When the gas-phase dissociation RuCp(allyl)(CO)⁺ → Ru(allyl)(CO)⁺ + Cp is calculated with ωB97M-V//ωB97X-D3(BJ) (remark: not checked against measurements), the E_diss at 0 K is 4.09 eV.
We ran ωB97M-V//ωB97X-D3(BJ) on the gas-phase dissociation Ni(CO)3(PH3)⁺ → Ni(CO)2(PH3)⁺ + CO (remark: not checked against measurements; far from the other functionals; the double hybrid and the other functionals disagree) and found that its E_diss at 0 K is 0.72 eV.
We ran ωB97M-V//ωB97X-D3(BJ) on the gas-phase dissociation Ge(vinyl)3⁺ → Ge(vinyl)2⁺ + C2H3 (remark: not checked against measurements) and found that its E_diss at 0 K is 4.00 eV.
When the gas-phase dissociation RhH(PF3)2⁺ → RhH(PF3) + PF3⁺ is calculated with ωB97M-V//ωB97X-D3(BJ) (remark: not checked against measurements), the E_diss at 0 K is 4.93 eV.
We ran ωB97M-V//ωB97X-D3(BJ) on the gas-phase dissociation GeH(vinyl)⁺ (rearranged) → GeH⁺ + C2H3 (remark: not checked against measurements) and found that its E_diss at 0 K is 3.56 eV.
When the gas-phase reaction CF3CHF⁻ → CF3CH + F⁻ (parent molecule: 1,2,2,2-tetrafluoroethyl radical) is calculated with ωB97M-V//ωB97X-D3(BJ) (remark: not checked against measurements), the E_diss at 0 K is 3.40 eV.
We ran ωB97M-V//ωB97X-D3(BJ) on the gas-phase dissociation Ta(NtBu)(OH)2⁻ → Ta(OH)2 + NtBu⁻ (remark: not checked against measurements; a ground state's spin is unsure) and found that its E_diss at 0 K is 6.17 eV.
When the gas-phase dissociation InH3(NHMe2)⁺ (in loosely held pieces) → InH3 + HNMe2⁺ is calculated with ωB97M-V//ωB97X-D3(BJ) (remark: not checked against measurements), the E_diss at 0 K is 1.57 eV.
We ran ωB97M-V//ωB97X-D3(BJ) on the gas-phase dissociation SiF(OSiH3)⁺ → Si(OSiH3)⁺ + F (remark: not checked against measurements) and found that its E_diss at 0 K is 3.13 eV.
We ran ωB97M-V//ωB97X-D3(BJ) on the gas-phase dissociation GeCl3(NMe2)⁻ → GeCl2(NMe2) + Cl⁻ (remark: not checked against measurements) and found that its E_diss at 0 K is 1.59 eV.
We ran ωB97M-V//ωB97X-D3(BJ) on the gas-phase dissociation RuMeF2⁺ → RuMeF + F⁺ (remark: not checked against measurements; a ground state's spin is unsure) and found that its E_diss at 0 K is 12.35 eV.
We ran ωB97M-V//ωB97X-D3(BJ) on the gas-phase dissociation TaCl4(OSiMe3)⁻ → TaCl4 + OSiMe3⁻ (remark: not checked against measurements) and found that its E_diss at 0 K is 4.22 eV.